Simulation summary

the reaction CH3CH(CH3)OH* → CH3CH(CH3)O* + H* on Mo(110) precovered with 10.7 F per nm², 1.12 nm² cell; r2SCAN+rVV10//rev-vdW-DF2 (remark: the same calculation in rev-vdW-DF2 missed its lab check on clean surfaces' barriers; the layer has a lower arrangement that the search missed; the barrier may be too high, as the path starts above the reactants' lowest state); E<sub>a</sub> from the adsorbed reactant: 0.85 eV; transition-state energy relative to that on the clean surface, both referenced to the gas phase: 0.22 eV
the reaction Ir(EtCp)(chd)* → Ir(cyclo[CH2CHCHCHCHCH])(EtCp)* + H* on Ir(111) precovered with 3.7 NH per nm², 1.61 nm² cell, chd: 1,3-cyclohexadiene; optB88-vdW//rev-vdW-DF2 (remark: the same calculation in rev-vdW-DF2 missed its lab check on clean surfaces' barriers; the layer has a lower arrangement that the search missed; the search may have missed a lower arrangement of the layer); E<sub>a</sub> from the adsorbed reactant: 1.03 eV
breakdown of HCOOH* into HCO* and OH* on an Ru(0001) surface carrying a preadsorbed O layer of 9.8 atoms per nm², 1.02 nm² surface supercell; rev-vdW-DF2 (remark: this method missed its lab check on clean surfaces' barriers; the barrier may be too high, as the path starts above the reactants' lowest state; the layer rearranges into a higher form than its reference, and a lower one may exist); E<sub>a</sub> from the adsorbed reactant: 0.86 eV; reverse E<sub>a</sub> relative to isolated adsorbed products: 0.35 eV; transition-state energy relative to that on the clean surface, both referenced to the gas phase: 0.52 eV
reaction Rh(acac)(cod)* → Rh(cyclo[CCH2CH2CHCHCH2CH2CH])(acac)* + H* on Rh(211) precovered with 5.6 CH3 per nm², 1.78 nm² cell, acac: acetylacetonate, cod: 1,5-cyclooctadiene; optB88-vdW//rev-vdW-DF2 (remark: the same calculation in rev-vdW-DF2 missed its lab check on clean surfaces' barriers); E<sub>a</sub> from the adsorbed reactant: 0.40 eV; energy of the activated complex relative to the reactant in the gas phase: -0.71 eV